Crystal & Functional & Remark & Harmonic free energy of adsorption at 10 Pa and 200 °C [eV] & Harmonic free energy of adsorption at 10 Pa and 300 °C [eV] & Harmonic free energy of adsorption at 10 Pa and 400 °C [eV] \\
\hline
W(110) with adsorbed SiH3N(CH3)2 & r2SCAN+rVV10//rev-vdW-DF2 & the same calculation in rev-vdW-DF2 missed its lab check on binding energies & -2.31 & -2.01 & -1.71 \\